Calculated properties

free-standing ($\bar{1}$11) slab of monoclinic (P21/c) HfO$_{2}$ with 3 cation layers, surface loading of 4 H$_{2}$O for every 44 Å² of each face | r2SCAN+rVV10 (remark: not checked against measurements; some molecules are loosely bound and turn easily; sensitive to the arrangement of H) | change from the bulk in the spacing between cation layers 1 and 2 (counted from the face with the higher vacuum level) -0.2 % | change from the bulk in the spacing between cation layers 2 and 3 (counted from the face with the higher vacuum level) -0.1 %
cubic NiAl (nickel monoaluminide) in Pm$\bar{3}$m, unsupported 0.61-nm-thick nanosheet with (110) faces, made, 3 layers of atoms, upper face decorated with ordered nitrogen adatoms at an areal density of 8.6 nm⁻² | r2SCAN meta-GGA (remark: not checked against measurements; the adsorbed layer is unstable against desorbing as molecules) | adsorption energy per N atom (against ½ N2, negative if bound, without zero-point energy) 0.32 eV
Ni at the fcc Rh Σ9 (221)[1$\bar{1}$0] symmetric tilt GB, replacing rhodium 0.6 Å from the grain-boundary plane, one solute atom for every 0.87 nm² | r2SCAN meta-GGA (remark: this method missed its lab check) | segregation energy from a substitutional site in bulk Rh (negative if bound) -0.10 eV
gaseous SiF3(dmae), name: (2-dimethylaminoethoxy)trifluorosilane | ωB97M-V without VV10//ωB97X-D3(BJ) | dipole moment 6.70 D
Si3Ge (P-4m2) with P on 12.5% of the Ge sites (1.5×10²¹ cm⁻³), ordered alloy, periodic array of neutral dopants, at the undoped r2SCAN lattice, no spin-orbit coupling | r2SCAN meta-GGA (remark: the same calculation in HSE06 missed its lab check; the sampled k-points may miss some valleys) | Fermi level above the valence band edge 1.070 eV | optical effective mass of the electrons 0.469 m_e | unscreened plasma energy 2.10 eV
a free-standing (010) film of 3 cation layers cut from polar orthorhombic (Pca21) Hf0.5Zr0.5O2, polar axis c, Hf and Zr in alternate planes, bare | r2SCAN+rVV10 (remark: not checked against measurements; it may have no barrier to the lower form; only metastable) | mean bond length of O bound to 2 cations (at the face with the higher vacuum level) 2.05 Å | mean Bader charge of O bound to 2 cations (at the face with the higher vacuum level) -1.28 e | mean bond length of O bound to 3 cations (at the face with the higher vacuum level) 2.12 Å | mean Bader charge of O bound to 3 cations (at the face with the higher vacuum level) -1.29 e
an isolated pair of neutral O and Si atoms, lowest electronic state found, classical scattering by the repulsive part of the potential, O striking Si at rest, by laboratory energy | scalar-relativistic r2SCAN (remark: not checked against measurements) | nuclear stopping cross section (at 157 eV) 147 eV Å² | nuclear stopping cross section (at 471 eV) 232 eV Å² | nuclear stopping cross section (at 1570 eV) 321 eV Å² | nuclear stopping cross section (at 4709 eV) 379 eV Å²
Si$_{0.5}$Ge$_{0.5}$(001) 2×1 surface with spectator H adatoms away from the reaction site, reaction Ge2H6(g) → GeH3* + GeH3* (dissociative adsorption) at the two atoms of one dimer (bare Si and bare Si), slab model with a 2.46 nm² lateral cell | r2SCAN+rVV10 (remark: this method missed its lab check on barriers; a lower path may exist; one random arrangement of the alloy) | activation barrier (from the adsorbed state) 0.62 eV | transition-state energy (relative to the separated reactants) 0.11 eV | reverse barrier 2.73 eV | overall barrier (largest rise from any state to a later one) 0.62 eV